Computed values

| formula | space group | theory | result |
|---|---|---|---|
| Y3Ga2 | P4/mbm | r²SCAN | imaginary part of the interband dielectric function at 0.5 eV 49; imaginary part of the interband dielectric function at 0.75 eV 43; imaginary part of the interband dielectric function at 1 eV 40; imaginary part of the interband dielectric function at 1.25 eV 31; imaginary part of the interband dielectric function at 1.5 eV 29; imaginary part of the interband dielectric function at 2 eV 11 |
| Cs$_2$AgPbF$_6$ | No. 225 | r²SCAN | imaginary part of the interband dielectric function at 3 eV 0.00; imaginary part of the interband dielectric function at 5 eV 0.34 |
| Nb2Fe3Cu | P63/mmc | r²SCAN | imaginary part of the interband dielectric function at 0.5 eV 111; imaginary part of the interband dielectric function at 0.75 eV 81; imaginary part of the interband dielectric function at 1 eV 60; imaginary part of the interband dielectric function at 1.25 eV 46; imaginary part of the interband dielectric function at 1.5 eV 38; imaginary part of the interband dielectric function at 2 eV 30 |
| La$_2$ZrRh$_4$Ge$_3$ | No. 115 | r²SCAN | imaginary part of the interband dielectric function at 3 eV 17; imaginary part of the interband dielectric function at 5 eV 9.0 |
| CaIr$_5$P$_2$ | No. 71 | r²SCAN | imaginary part of the interband dielectric function at 3 eV 15; imaginary part of the interband dielectric function at 5 eV 8.6 |
| Sn$_3$AsSe$_2$ | No. 139 | r2SCAN+rVV10 | imaginary part of the interband dielectric function at 3 eV 18; imaginary part of the interband dielectric function at 5 eV 3.9 |
| Cs$_2$CaInSb$_2$ | No. 72 | r2SCAN+rVV10 | imaginary part of the interband dielectric function at 3 eV 7.4; imaginary part of the interband dielectric function at 5 eV 4.0 |
| Cu$_3$Ir$_4$O$_{12}$ | No. 204 | r2SCAN+U | imaginary part of the interband dielectric function at 3 eV 5.2; imaginary part of the interband dielectric function at 5 eV 5.1 |
| BaAg$_6$Zn$_2$ | No. 123 | r²SCAN | imaginary part of the interband dielectric function at 0.5 eV 69; imaginary part of the interband dielectric function at 0.75 eV 65; imaginary part of the interband dielectric function at 1 eV 43; imaginary part of the interband dielectric function at 1.25 eV 28; imaginary part of the interband dielectric function at 1.5 eV 24; imaginary part of the interband dielectric function at 2 eV 8.8 |
| ZnGaAl | No. 38 | r²SCAN | imaginary part of the interband dielectric function at 3 eV 11; imaginary part of the interband dielectric function at 5 eV 1.9 |
| Ru2CrSb | Fm-3m | r²SCAN | imaginary part of the interband dielectric function at 3 eV 18; imaginary part of the interband dielectric function at 5 eV 10 |
| Ca$_2$Cu$_2$Si$_3$ | No. 63 | r²SCAN | imaginary part of the interband dielectric function at 0.5 eV 18; imaginary part of the interband dielectric function at 0.75 eV 19; imaginary part of the interband dielectric function at 1 eV 17; imaginary part of the interband dielectric function at 1.25 eV 12; imaginary part of the interband dielectric function at 1.5 eV 10; imaginary part of the interband dielectric function at 2 eV 11 |
| ZnGa | No. 12 | r²SCAN | imaginary part of the interband dielectric function at 0.5 eV 110; imaginary part of the interband dielectric function at 0.75 eV 80; imaginary part of the interband dielectric function at 1 eV 56; imaginary part of the interband dielectric function at 1.25 eV 44; imaginary part of the interband dielectric function at 1.5 eV 37; imaginary part of the interband dielectric function at 2 eV 37 |
| ScNi$_5$B$_2$ | No. 71 | r²SCAN | imaginary part of the interband dielectric function at 3 eV 12; imaginary part of the interband dielectric function at 5 eV 6.5 |
| La$_2$MgPd$_4$As$_3$ | No. 115 | r²SCAN | imaginary part of the interband dielectric function at 0.5 eV 52; imaginary part of the interband dielectric function at 0.75 eV 38; imaginary part of the interband dielectric function at 1 eV 23; imaginary part of the interband dielectric function at 1.25 eV 15; imaginary part of the interband dielectric function at 1.5 eV 15; imaginary part of the interband dielectric function at 2 eV 14 |
| K$_4$MgCdSn$_2$ | No. 187 | r²SCAN | imaginary part of the interband dielectric function at 0.5 eV 5.6; imaginary part of the interband dielectric function at 0.75 eV 5.7; imaginary part of the interband dielectric function at 1 eV 13; imaginary part of the interband dielectric function at 1.25 eV 13; imaginary part of the interband dielectric function at 1.5 eV 10; imaginary part of the interband dielectric function at 2 eV 18 |
| Hf$_6$CuAl$_2$ | No. 189 | r²SCAN | imaginary part of the interband dielectric function at 0.5 eV 50; imaginary part of the interband dielectric function at 0.75 eV 26; imaginary part of the interband dielectric function at 1 eV 18; imaginary part of the interband dielectric function at 1.25 eV 15; imaginary part of the interband dielectric function at 1.5 eV 18; imaginary part of the interband dielectric function at 2 eV 25 |
| YNiGaAl$_3$ | No. 63 | r²SCAN | imaginary part of the interband dielectric function at 0.5 eV 68; imaginary part of the interband dielectric function at 0.75 eV 41; imaginary part of the interband dielectric function at 1 eV 33; imaginary part of the interband dielectric function at 1.25 eV 31; imaginary part of the interband dielectric function at 1.5 eV 29; imaginary part of the interband dielectric function at 2 eV 23 |
| Mg$_2$Rh$_3$Ge$_2$ | No. 160 | r²SCAN | imaginary part of the interband dielectric function at 0.5 eV 51; imaginary part of the interband dielectric function at 0.75 eV 31; imaginary part of the interband dielectric function at 1 eV 19; imaginary part of the interband dielectric function at 1.25 eV 13; imaginary part of the interband dielectric function at 1.5 eV 22; imaginary part of the interband dielectric function at 2 eV 18 |
| CuPdTe$_3$ | No. 11 | r2SCAN+rVV10 | imaginary part of the interband dielectric function at 3 eV 6.6; imaginary part of the interband dielectric function at 5 eV 6.7 |
| BaRuGe$_2$ | No. 11 | r²SCAN | imaginary part of the interband dielectric function at 3 eV 9.7; imaginary part of the interband dielectric function at 5 eV 7.1 |
| CaCu3Co4O12 | Im-3 | r2SCAN+U | imaginary part of the interband dielectric function at 0.5 eV 1.8; imaginary part of the interband dielectric function at 0.75 eV 0.76; imaginary part of the interband dielectric function at 1 eV 1.4; imaginary part of the interband dielectric function at 1.25 eV 2.2; imaginary part of the interband dielectric function at 1.5 eV 3.7; imaginary part of the interband dielectric function at 2 eV 5.1 |
| Ag$_2$Bi | No. 227 | r²SCAN | imaginary part of the interband dielectric function at 3 eV 15; imaginary part of the interband dielectric function at 5 eV 4.8 |
| Sc$_2$Ni$_2$Ga | No. 15 | r²SCAN | imaginary part of the interband dielectric function at 3 eV 13; imaginary part of the interband dielectric function at 5 eV 8.4 |
| La$_4$YAs$_5$ | No. 87 | r2SCAN+rVV10 | imaginary part of the interband dielectric function at 0.5 eV 7.2; imaginary part of the interband dielectric function at 0.75 eV 10; imaginary part of the interband dielectric function at 1 eV 9.5; imaginary part of the interband dielectric function at 1.25 eV 8.8; imaginary part of the interband dielectric function at 1.5 eV 8.7; imaginary part of the interband dielectric function at 2 eV 8.6 |
| Ca$_4$Ag$_2$ZnGa | No. 166 | r²SCAN | imaginary part of the interband dielectric function at 3 eV 7.6; imaginary part of the interband dielectric function at 5 eV 4.9 |
| Ag5SnSe6 | C2/m | r²SCAN | imaginary part of the interband dielectric function at 3 eV 5.6; imaginary part of the interband dielectric function at 5 eV 11 |
| CaAg$_4$In$_8$ | No. 139 | r²SCAN | imaginary part of the interband dielectric function at 0.5 eV 105; imaginary part of the interband dielectric function at 0.75 eV 106; imaginary part of the interband dielectric function at 1 eV 92; imaginary part of the interband dielectric function at 1.25 eV 55; imaginary part of the interband dielectric function at 1.5 eV 38; imaginary part of the interband dielectric function at 2 eV 22 |
| Sr$_2$CuOsO$_6$ | No. 87 | r2SCAN+U | imaginary part of the interband dielectric function at 0.5 eV 2.6; imaginary part of the interband dielectric function at 0.75 eV 0.35; imaginary part of the interband dielectric function at 1 eV 0.57; imaginary part of the interband dielectric function at 1.25 eV 2.4; imaginary part of the interband dielectric function at 1.5 eV 1.2; imaginary part of the interband dielectric function at 2 eV 0.85 |
| CaPd2In5 | Immm | r²SCAN | imaginary part of the interband dielectric function at 0.5 eV 41; imaginary part of the interband dielectric function at 0.75 eV 48; imaginary part of the interband dielectric function at 1 eV 51; imaginary part of the interband dielectric function at 1.25 eV 40; imaginary part of the interband dielectric function at 1.5 eV 34; imaginary part of the interband dielectric function at 2 eV 20 |
| CaAu$_2$Zn$_{10}$ | No. 69 | r²SCAN | imaginary part of the interband dielectric function at 3 eV 11; imaginary part of the interband dielectric function at 5 eV 4.1 |
| LaY$_2$Ni | No. 123 | r²SCAN | imaginary part of the interband dielectric function at 3 eV 8.5; imaginary part of the interband dielectric function at 5 eV 5.8 |